DFT results

compound; space group; method; result
Na2LiWO3H3; R3; PET-OMAD-S (machine-learned potential); "shear modulus (Hill average) 19.49 GPa; Young's modulus (Hill average) 49.48 GPa; elastic constant C11 76.75 GPa; elastic constant C12 27.53 GPa; elastic constant C13 17.47 GPa; elastic constant C33 52.32 GPa"
CaMnAsH; P4/nmm; PET-OMat-S (machine-learned potential); "shear modulus (Hill average) 35.36 GPa; Young's modulus (Hill average) 89.46 GPa; elastic constant C11 127.3 GPa; elastic constant C12 57.56 GPa; elastic constant C13 50.77 GPa; elastic constant C33 57.80 GPa"
InYGa; P-62m; PET-MAD-S 1.6 (machine-learned potential); "shear modulus (Hill average) 27.82 GPa; Young's modulus (Hill average) 72.41 GPa; elastic constant C11 97.35 GPa; elastic constant C12 40.63 GPa; elastic constant C13 47.17 GPa; elastic constant C33 82.69 GPa"
AlPS2Se2; P1; GGA-PBEsol; "shear modulus (Hill average) 14.70 GPa; Young's modulus (Hill average) 36.22 GPa; Poisson's ratio (Hill average) 0.232; longitudinal speed of sound in a polycrystal 3.594 km/s; transverse speed of sound in a polycrystal 2.123 km/s"
Co4Pt5Zn; P4/mmm; PET-OMat-S (machine-learned potential); "shear modulus (Hill average) 85.93 GPa; Young's modulus (Hill average) 221.7 GPa; elastic constant C11 342.4 GPa; elastic constant C12 69.55 GPa; elastic constant C13 130.6 GPa; elastic constant C33 240.8 GPa"
Sc2SbBi; R-3m; PET-OMat-S (machine-learned potential); "shear modulus (Hill average) 28.61 GPa; Young's modulus (Hill average) 73.99 GPa; elastic constant C11 95.65 GPa; elastic constant C12 35.76 GPa; elastic constant C13 47.43 GPa; elastic constant C33 84.14 GPa"
BaMgAg2Nb2O8; P-3; GGA-PBEsol; "shear modulus (Hill average) 30.05 GPa; Young's modulus (Hill average) 81.17 GPa; elastic constant C11 147.1 GPa; elastic constant C12 93.06 GPa; elastic constant C13 53.63 GPa"
Ni2InSn3; P42/mcm; PET-OMat-S (machine-learned potential); "shear modulus (Hill average) 26.41 GPa; Young's modulus (Hill average) 71.14 GPa; highest zone-centre vibration of the computed cell 180.4 cm⁻¹; energy relative to the Pn-3m order 6.002 meV/atom; Poisson's ratio (Hill average) 0.347; longitudinal speed of sound in a polycrystal 3.757 km/s"